First-principles data

We ran HISS on an As dangling bond (backed by one As, one Ga and one In) with added F near the interface of Al2O3 on As-terminated In0.5Ga0.5As(001) (in the In$_{0.5}$Ga$_{0.5}$As, 0.9 Å away from interface 1 with Al$_2$O$_3$, top (001) face, arsenic termination) (remark: one site in one model; a lower structure may be missing; the passivant doesn't stay bonded at the defect; the defect moves or rebonds away from this site; the same calculation in HSE06 missed its lab check) and found that its transition level above valence band of In0.5Ga0.5As (-1/-2) is 0.52 eV.